Q: What does DFT-PBEsol give for the band of the rock of CH3 bonded to Si (mixed with the antisymmetric Si-C stretch of CH3 bonded to Si; the 2nd highest in wavenumber of 3 such; 2 modes per cell) at the reacting site after the step Si-H* + SiMe3(NMe2) → Si-SiMe3* + HNMe2 on (110) face of silicon with one hydrogen atom chemisorbed on each outermost atom (1.3 nm² cell) (remark: not checked against measurements; the product may have lower forms; rough, from few k-points)?
A: The infrared intensity (per cell, summed over both in-plane directions) is 17 km/mol.

Q: What does DFT-PBEsol give for the band of the Hf-O stretch of OH bonded to Hf (one mode per cell) at the reacting site after the step O-HfCl3* + H2O → O-HfCl2(OH)* + HCl (earlier: HfCl4 binds at O-H and loses Cl as HCl) on SiO2(101) (α-cristobalite, 4.9 single silanols/nm²) (1.6 nm² cell) (remark: not checked against measurements; the product may have lower forms; less sure, as it couples to atoms that were held)?
A: The infrared intensity (per cell, field normal to the surface) is 0.0 km/mol.